Simulation summary

Compound & Symmetry & System & Method & Remark & Result \\
\hline
Ti2Ni2In & P42/mnm & r2SCAN structure & HSE & - & product ρλ of resistivity and mean free path (constant mean free path, along a) 27.5 ×10⁻¹⁶ Ω m²; product ρλ of resistivity and mean free path (constant mean free path, along c) 8.92 ×10⁻¹⁶ Ω m²; product ρλ of resistivity and mean free path (constant mean free path, from the conductivity's mean over directions) 16.2 ×10⁻¹⁶ Ω m² \\
gas-phase reaction Si(OtBu)4 + HF → SiF(OtBu)3 + tBuOH & - & - & ωB97M(2)//PBE0-D3(BJ) & not checked against measurements; the barrier from the reactants' complex may be much higher & activation enthalpy at 298 K (one step, from separated reactants) 80.5 kJ/mol \\
PtAl2 & Fm-3m, No. 225 & O bound to the Al vacancy, O–Al coordination number 3, V_Al rearranged to V_Pt + Pt_Al, vacancy E_f included, reference states: O2(g) and elemental Al & r2SCAN+rVV10 on rescaled r2SCAN geometries & not checked against measurements & solution energy (without zero-point energy) -0.30 eV; solution energy (with zero-point energy from r2SCAN) -0.28 eV \\
bare a-InGaZnO4 surface & - & C atom (in C2H6Ga; bonded to 3 H and Ga; C-Ga 1.96 Å) of reacted GaMe3 (split into C2H6Ga (on O) and CH3 (on Ga)), at a coverage of 0.86/nm² & PBEsol ΔSCF on r2SCAN+rVV10 geometries & not checked against measurements; one small patch, and a learned potential made the glass; other products may be lower & core-level C 1s binding-energy shift (relative to C bonded to 3 H and Ga in gaseous GaMe3) -0.17 eV \\
W(110) (clean surface) & - & reaction Hf(OiPr)4 → Hf(OiPr)3* + OiPr* (Hf(OiPr)4 = tetraisopropoxohafnium), 1.48 nm² supercell & r2SCAN+rVV10 & - & Hf-O distance at the transition state (a bond that the reaction breaks) 3.37 Å; lower bound on the transition state's imaginary frequency 111 cm-1 \\
the reaction Ru(cyclo[C(CHCH3)CHCHCHCH])(EtCp)* → Ru(EtCp)* + cyclo[C(CHCH3)CHCHCHCH]* on Ru/Si-terminated CsCl-type RuSi(110) & - & - & optB88-vdW//rev-vdW-DF2 & the same calculation in rev-vdW-DF2 missed its lab check & activation barrier from the adsorbed reactant 0.15 eV \\
otherwise H-covered Si(110) & - & band of the bend of SiH bonded to Si (one mode per cell) at the reacting site after the step Si2H5* → SiH* + SiH4(g) (at two bonded surface atoms (Si-Si2H5 and Si-H)), 1.3 nm² cell & GGA-PBEsol & not checked against measurements; the product may have lower forms; rough, from few k-points & infrared intensity (per cell, summed over both in-plane directions) 23 km/mol \\
lone In atom on unsupported monolayer 1H-MoS2 with one S vacancy on the upper face, under 4% in-plane biaxial tension & - & - & HSE06+rVV10 on r2SCAN+rVV10 geometries & the same calculation in r2SCAN+rVV10 missed its lab check & binding energy (at its deepest site, against the free atom, positive if bound) 3.36 eV; energy relative to the free atom (at the transition state for passing through) 0.77 eV \\